orthorhombic SnZnF4 (space group No. 36) was studied in r2SCAN+rVV10, where its modulus of rigidity (G) equals 24 GPa and its modulus of elasticity equals 61 GPa. Within r2SCAN meta-GGA, heazlewoodite (trinickel disulphide) is found to have a modulus of rigidity (G) of 62 GPa and a modulus of elasticity of 162 GPa. eta6-Sn4Cu5 was studied in r2SCAN meta-GGA, where its modulus of rigidity (G) equals 43 GPa and its modulus of elasticity equals 113 GPa. Within r2SCAN meta-GGA, orthorhombic Zn2MgSe3 (space group No. 36) is found to have a modulus of rigidity (G) of 24 GPa and a modulus of elasticity of 63 GPa. D03 CoFe3 (space group No. 225) was studied in r2SCAN meta-GGA, where its modulus of rigidity (G) equals 100 GPa and its modulus of elasticity equals 258 GPa. Within r2SCAN meta-GGA, monoclinic Ti2HfO (space group No. 15) is found to have a modulus of rigidity (G) of 75 GPa and a modulus of elasticity of 195 GPa. Within r2SCAN+U, rhombohedral VNiF6 (space group No. 148) is found to have a modulus of rigidity (G) of 35 GPa and a modulus of elasticity of 77 GPa. monoclinic Y2GeTe4 (space group No. 12) was studied in r2SCAN+rVV10, where its modulus of rigidity (G) equals 22 GPa and its modulus of elasticity equals 55 GPa. K2NiF4-type Ba2RuO4 (space group I4/mmm) was studied in r2SCAN meta-GGA, where its modulus of rigidity (G) equals 58 GPa and its modulus of elasticity equals 149 GPa. Within r2SCAN+D4, tetragonal Ag3Hf (space group No. 123) is found to have a modulus of rigidity (G) of 27 GPa and a modulus of elasticity of 74 GPa. Within r2SCAN+U, YAlO3 (space group Pnma) is found to have a modulus of rigidity (G) of 125 GPa and a modulus of elasticity of 314 GPa. Within r2SCAN meta-GGA, rhombohedral cadmium carbodiimide (space group No. 166) is found to have a modulus of rigidity (G) of 24 GPa and a modulus of elasticity of 65 GPa. orthorhombic NH6CuSe2O6Cl (space group No. 19) was studied in r2SCAN+U, where its modulus of rigidity (G) equals 11 GPa and its modulus of elasticity equals 30 GPa. orthorhombic Ti6CoN4 (space group No. 63) was studied in r2SCAN+rVV10, where its modulus of rigidity (G) equals 151 GPa and its modulus of elasticity equals 375 GPa. Within r2SCAN meta-GGA, Ti2GaSi3 (space group C2) is found to have a modulus of rigidity (G) of 99 GPa and a modulus of elasticity of 241 GPa. triclinic Cu3Li2 (space group No. 2) was studied in DFT (PBEsol), where its modulus of rigidity (G) equals 29 GPa and its modulus of elasticity equals 76 GPa. Cs4In2S5 (space group P-1) was studied in r2SCAN+rVV10, where its modulus of rigidity (G) equals 8 GPa and its modulus of elasticity equals 21 GPa. Within r2SCAN+U, monoclinic Mn2HgCuO6 (space group No. 12) is found to have a modulus of rigidity (G) of 38 GPa and a modulus of elasticity of 97 GPa. triclinic Fe3Ga2P4O16 (space group No. 2) was studied in r2SCAN+U, where its modulus of rigidity (G) equals 49 GPa and its modulus of elasticity equals 124 GPa. Rb2WO4 (space group C2/m) was studied in r2SCAN meta-GGA, where its modulus of rigidity (G) equals 10 GPa and its modulus of elasticity equals 27 GPa. hexagonal Sc4SbTe3 (space group No. 194) was studied in r2SCAN+rVV10, where its modulus of rigidity (G) equals 41 GPa and its modulus of elasticity equals 103 GPa. Within r2SCAN meta-GGA, monoclinic Ti2HfC (space group No. 12) is found to have a modulus of rigidity (G) of 59 GPa and a modulus of elasticity of 153 GPa. Within r2SCAN meta-GGA, hexagonal Zn4ScLa (space group No. 191) is found to have a modulus of rigidity (G) of 45 GPa and a modulus of elasticity of 112 GPa. monoclinic In5Cu2Zr4 (space group No. 10) was studied in r2SCAN meta-GGA, where its modulus of rigidity (G) equals 50 GPa and its modulus of elasticity equals 128 GPa.